homonuclear pair of neutral cesium atoms in isolation, pair energy minus the sum of the isolated-atom energies, lowest state found
functional: scalar-relativistic Hartree-Fock
remark: not checked against measurements
pair interaction energy at an interatomic distance of 0.35 Å: 10671.8 eV
pair interaction energy at an interatomic distance of 0.4 Å: 7401.8 eV
pair interaction energy at an interatomic distance of 0.45 Å: 5305.6 eV
pair interaction energy at an interatomic distance of 0.5 Å: 3871.3 eV
pair interaction energy at an interatomic distance of 0.6 Å: 2143.3 eV
pair interaction energy at an interatomic distance of 0.7 Å: 1320.4 eV

gas-phase reaction SiMe(NMe2)3 + NH3 → SiMe(NH2)(NMe2)2 + HNMe2
functional: ωB97M-V//PBE0-D3(BJ)
remark: not checked against measurements; the barrier from the reactants' complex may be much higher
enthalpy of activation, ΔH‡, at T = 298 K for a single step, with separated reactants as the zero of enthalpy: 150.9 kJ mol⁻¹
Gibbs free energy of activation at 298 K and 1 bar (one step, relative to separated reactants): 202 kJ mol⁻¹
Gibbs free energy of activation at 500 K and 1 bar (one step, relative to separated reactants): 236 kJ mol⁻¹
Gibbs free energy of activation at 700 K and 1 bar (one step, relative to separated reactants): 268 kJ mol⁻¹

surface reaction CH3C(C)CHCCH2_ads → CH3C(C)CH_ads + CH2C_ads over Ru(0001)
functional: harmonic transition-state theory on optB88-vdW//rev-vdW-DF2
remark: the same calculation in rev-vdW-DF2 missed its lab check on barriers
log10 kf(200 °C) in s⁻¹: 5.8
log10 kf(300 °C) in s⁻¹: 7.1
log10 kf(400 °C) in s⁻¹: 8.1
300 °C reverse rate constant per site at unit coverages, log10(k/s⁻¹): 5.1

aqueous cleavage of the Si-N bond of SiF3-N(SiH3)2 (a cluster model of silicon nitride) by water (helped by NH4⁺), 3 added explicit waters, c(etchant) = 1 mol/L, along the associative path
functional: PBE0-D3(BJ)/SMD//B3LYP-D4
remark: this method missed its lab check; in ωB97M-V/SMD it lies below a neighboring minimum, so is no barrier from that side
TS2 free energy referenced to the free reactants (H-transfer step, T = 25 °C): 14.9 kJ mol⁻¹

hydroxylated monoclinic HfO2(-111), with 2.3 terminal OH and 2.3 bridging OH per nm², C atom (in C2H5S; bonded to 2 H, C and S) of the adsorbed product of the step OH* + EtSH → SEt* + H2O, coverage 0.76 per nm²
functional: r²SCAN on r²SCAN+rVV10 geometries
remark: the product may have lower forms
Bader charge on C in the ground state: -0.08 e
atoms-in-molecules (AIM) charge on C with the core vacancy present and its charge counted: -1.09 e
Bader electron gain ΔN of the adsorbate in response to core ionization (overestimates the transferred charge): 0.24

α-cristobalite SiO2(101) with 4.9 single Si-OH groups per nm², etch step (*O)2SiF2 + H(g) → (*O)SiHF2 + *O• (H• breaking the Si-O back bond, from the Si side; once the site has reacted with 1 HF), A = 1.63 nm² per surface cell
functional: r²SCAN+rVV10
equilibrium length of the newly formed Si-H bond in the optimized product structure: 1.46 Å

Pca2₁ Hf0.5Zr0.5O2 with 6.25% Sc on cation sites, compensated by vacancies on 1.56% of O sites, (001) thin film under 0% epitaxial strain, equal biaxial, one Hf15Zr15Sc2O63 SQS supercell, single-domain, Cartesian 1 along the longest lattice vector of the polar cell, 3 along +P with fluorite as the zero of polarization
functional: r²SCAN
remark: not checked against measurements
e33 piezoelectric coefficient: -1.18 C/m²
e31 piezoelectric coefficient: -1.57 C/m²
e32 piezoelectric coefficient: -1.50 C/m²
e15 piezoelectric coefficient: -0.25 C/m²
e24 piezoelectric coefficient: 0.66 C/m²

Cl dopant at the O site of amorphous In-Zn-O with cation ratio In:Zn = 5:1, O position with first-shell In at 2.04, 2.11, 2.15 Å in the undefected host, EF at the CB minimum, (1/2)Cl2 and (1/2)O2 as energy references
functional: DD-PBE0
remark: a learned potential made the glass; not checked against measurements; one site in one model; includes a lasting rearrangement of the glass
ΔEf (charge -1): 3.58 eV

charge-compensated Ca-doped tetragonal Hf0.5Zr0.5O2 (P42/nmc) with Ca on 3.12% of cation sites and vacancies on 1.56% of O sites, zero stress, one Zr16Hf15CaO63 special quasirandom structure (SQS)
functional: HSE06 on r²SCAN+rVV10 geometries
remark: the same calculation in r2SCAN+rVV10 missed its lab check
energy above the polar orthorhombic phase (Pca2_1): 37.4 meV per formula unit

YPt2Sn in #194, crystal structure from r2SCAN
functional: r²SCAN
average carrier speed at the Fermi level: 6.88 ×10⁵ m/s

borophosphosilicate glass (Si28B6P4O75, B:P:Si = 3:2:14), reaction Si-O + HF → Si-F + H-O of one molecule with one Si-O bond, for the bond that gave the lowest TS in the search
functional: r²SCAN on r²SCAN+rVV10 geometries
remark: barely checked against measurements; the glass is a bond-switching model; probably about 0.2 eV too low, to judge by coupled cluster on molecules
energy barrier relative to the most stable pre-reaction complex at the bond: 0.89 eV

polar orthorhombic (space group No. 29) HfO2 with Ce on 12.5% of cation sites, the dopants arranged to fill adjacent cation planes normal to c in turn, Hf28Ce4O64 cell at zero stress, coherent polarization reversal in which polar layers become spacers and vice versa
functional: LDA
remark: the same calculation in r2SCAN+rVV10 missed its lab check; another path to the same state is lower; real films switch at far lower fields
Ec,int from the path's maximum slope, forward direction: 18.2 MV/cm
intrinsic Ec from the steepest slope of the path (backward): 18.1 MV/cm

a-InGaZnO4 at a low density of 4.75 g/cm³, O atom (bonded to 3 In; 3.05 Å from the defect) at an O vacancy holding one H (charge +1; as H on metal; the missing O was bonded to 3 In; nearest metals In at 2.0 Å, In at 2.2 Å, In at 2.3 Å, Ga at 3.2 Å and Zn at 3.6 Å)
functional: LAK on r²SCAN geometries
remark: such values missed their lab check; a learned potential made the glass
nuclear quadrupole coupling constant C_Q of ¹⁷O: 5.32 MHz

amorphous In-Ga-O with In:Ga = 3:1, O atom (bonded to 4 In; 3.62 Å from the defect) at an O vacancy holding two H (charge 0; as two H on metals; the missing O was bonded to 3 In; nearest metals In at 1.9 Å, In at 2.1 Å, In at 2.1 Å, In at 3.7 Å and In at 3.7 Å)
functional: LAK on r²SCAN geometries
remark: such values missed their lab check; a learned potential made the glass
nuclear quadrupole coupling constant C_Q of ¹⁷O: 2.85 MHz

hydroxylated α-Al2O3(0001), with 15.3 bridging OH per nm², reaction O-SiMe3* + TiCl4 → O-TiCl3* + SiMe3Cl (inhibitor's displacement; following O-H* + SiMe3(NMe2) → O-SiMe3* + HNMe2; the grafted Si is bonded to one O of the surface), 1.37 nm² cell
functional: r²SCAN+rVV10
remark: not checked against measurements
reactant adsorption energy (negative if bound): -0.59 eV
best-site reaction energy including product desorption, from separated reactants to separated products (best of the sites found): -1.32 eV

the Nb vacancy on Al/Nb-terminated D022 Al3Nb(112), ideal cut
functional: RPBE + transition-state theory with r²SCAN vibrations
remark: the same calculation in r2SCAN missed its lab check on pure metals' adatoms; a lower path may exist; uses lower magnetic states in which it wasn't relaxed; an unusually large prefactor, for which the harmonic approximation is untested
log10 of the [11-1]-direction defect diffusion coefficient in cm²/s at 300 °C: -42.1
log10 [δ_sD_s (cm³/s)] along [11-1], 100 °C, stoichiometric compound: -78.1
log10 [δ_sD_s (cm³/s)] along [11-1], 300 °C, stoichiometric compound: -53.3
log10 [δ_sD_s (cm³/s)] along [11-1], 400 °C, stoichiometric compound: -46.4

mono-F-terminated Si(100)-(2×1) (one F bonded to each dimer atom), etch step (*Si)SiF3 + F2(g) → *SiF + SiF4(g) (F2 breaking the last Si-Si back bond; once the site has reacted with 2 F2), A = 1.18 nm² per surface cell
functional: RPBE//r²SCAN+rVV10
remark: not checked against measurements
ΔE_rxn (separated reactants → separated products): -7.89 eV

gas-phase dissociative electron attachment e⁻ + SbH2(NEtMe) → SbH2 + NEtMe⁻
functional: B2GP-PLYP-D3(BJ)//ωB97X-D3(BJ)
remark: not checked against measurements
thermochemical threshold Eth(0 K): 1.46 eV

tetragonal P42/nmc phase of Hf0.5Zr0.5O2 with La (6.25% of cation sites) and Ga (6.25% of cation sites), charge-balanced by vacancies on 3.12% of the O sublattice, zero stress, one Hf14Zr14La2Ga2O62 special quasirandom structure (SQS)
functional: r²SCAN+rVV10
V/N_cation: 33.74 Å^3

zinc-blende InSb in F-43m, interstitial Ti
functional: HSE06
remark: a lower state may be missing; a further charge may be stable; this method missed its lab check
lowest stable net charge: 0.00 e

baddeleyite (ZrO2), Ge dopant on a Zr site (Ge_Zr), charge +1, spin 1/2, about C1 symmetry, nucleus: O with 4 Zr at 2.15 to 2.29 Å, 2.53 Å from the atom with the most spin
functional: PBEsol on HSE06 geometries
isotropic part of the ¹⁷O hyperfine tensor: -4.54 MHz
¹⁷O anisotropic HFCC A_aniso (A∥ = A_iso + 2A_aniso): -5.09 MHz
Voronoi spin population of the atom: 0.030 electrons

solution-phase equilibrium [Ni(CH2N5)(H2O)5]⁺ ⇄ [Ni(CH2N5)(OH)(H2O)4] + H⁺ (solvent: water), ligand, in any protonation state: 5-aminotetrazolate
functional: PBE0-D3(BJ)/SMD//B3LYP-D4 with 12 explicit outer waters
remark: the same calculation in ωB97M-V/SMD missed its lab check; the method's mean absolute error on like measurements is 2.2 log units
acidity constant pK_a at 25 °C: 8.0

B1 MgO with 6 substitutional Be on the Mg sublattice per 16-formula-unit supercell, constant-strain, single-domain values at 0 K for one stress-free quasirandom P1 structure, pseudocubic axes ordered a ≤ b ≤ c
functional: LDA
remark: the same calculation in r2SCAN+rVV10 missed its lab check; the rock-salt cell is probably only metastable; the rock-salt cell is far from its ideal form; r2SCAN+rVV10 misses the rise in permittivity seen in real (Be,Mg)O films
minimum eigenvalue of the total (electronic + ionic) dielectric tensor: 9.04
middle eigenvalue of the static dielectric tensor: 9.85
static dielectric constant εs (largest principal component): 14.2

perovskite-phase SrHfO3 with 2 niobium substituted for hafnium and 1 strontium vacancy for every 8 formula units, lowest-energy configuration found, zero stress, space group P1, pseudocubic axes a ≤ b ≤ c, single-domain response at 0 K and constant strain
functional: LDA
remark: the same calculation in r2SCAN+rVV10 missed its lab check; the cell is polar, so this may be a frozen ferroelectric's response
avg. static dielectric constant κ: 39.2
static dielectric constant along a: 39.8
b-axis static dielectric constant: 40.5
static relative permittivity along the c axis: 37.2